Computed values

bixbyite In2O3, point defect Rh_In, charge +1, spin 1/2, on the In site with 6 O at a mean 2.18 Å, about Ci symmetry, nucleus: In with 6 O at 2.11 to 2.29 Å, 3.34 Å from the atom with the most spin, mean of 2 alike
functional: r²SCAN on HSE06 geometries
remark: the isotropic part lacks core polarization
Fermi contact hyperfine parameter a of ¹¹⁵In: 83.6 MHz
axial component of the ¹¹⁵In hyperfine tensor, (A∥ − a_iso)/2: 6.66 MHz